* Ag₃Ga₂Al intermetallic [Pmmn]: r2SCAN ΔHf 0.01 eV atom⁻¹
* Sr₁₃Pd₂ intermetallic [P1̄]: r2SCAN ΔHf -0.20 eV atom⁻¹
* La₄AuGe (lanthanum gold germanide) [Pnma]: r2SCAN ΔHf -0.66 eV atom⁻¹
* barium sulfate [Cmcm]: r2SCAN ΔHf -2.41 eV atom⁻¹; vs expt.: BaSO4 (Pnma): formation enthalpy -1446 kJ/mol, or -2.498 eV/atom (298 K)
* V₄MnFe₃ intermetallic [P4/mmm]: r2SCAN ΔHf -0.10 eV atom⁻¹
* EuMgPb₂ intermetallic [P4/mmm]: r2SCAN ΔHf -0.46 eV atom⁻¹
* YCuZn intermetallic [P6̄m2]: r2SCAN ΔHf -0.33 eV atom⁻¹
* Ti₄NbZn intermetallic [C2/m]: r2SCAN ΔHf -0.04 eV atom⁻¹
* Rb₂Np₃O₈(TeO₃)₂ [P1̄]: r2SCAN+U ΔHf -2.38 eV atom⁻¹
* Ba₈SbP₃I₄ [R3̄m]: r2SCAN+rVV10 ΔHf -1.69 eV atom⁻¹
* MgNi₄Sn intermetallic [F4̄3m]: r2SCAN ΔHf -0.11 eV atom⁻¹
* CaAcSnN3 [Pmmn]: r2SCAN ΔHf -0.81 eV atom⁻¹
* CuOsF₆ (copper osmium fluoride) [P1̄]: r2SCAN+U ΔHf -1.88 eV atom⁻¹
* LiMg₂AtO₆ [R3]: r2SCAN ΔHf -1.62 eV atom⁻¹
* Ba₂PmUO₆ (barium promethium uranium oxide) [Fm3̄m]: r2SCAN+U ΔHf -3.49 eV atom⁻¹
* Cr2Ni9Al [P4/mmm]: r2SCAN ΔHf -0.12 eV atom⁻¹